Computed values

formula; symmetry; functional; remark; calculated exciton binding energy Eb accounted for in the optical band gap [eV]
beta-gallium(II) sulfide; P6₃/mmc; the Wannier-Mott model (on r2SCAN's masses and permittivity); by the Wannier-Mott model; 0.07
magnesium gallium oxide Mg₂Ga₂O₅; C2/m; the Wannier-Mott model (on r2SCAN's masses and permittivity); by the Wannier-Mott model; 0.30
Mg₃Si₂Te₆; P3̄1c; the Wannier-Mott model (on r2SCAN's masses and permittivity); by the Wannier-Mott model; 0.04
Ba2ZnTeO6; Fm-3m; the Wannier-Mott model (on r2SCAN's masses and permittivity); by the Wannier-Mott model; 0.15
TlInCl2; P21/m; the Wannier-Mott model (on r2SCAN's masses and permittivity); -; 0.12
barium silver telluride Ba₂Ag₂Te₃; R3̄m; the Wannier-Mott model (on r2SCAN's masses and permittivity); by the Wannier-Mott model; 0.05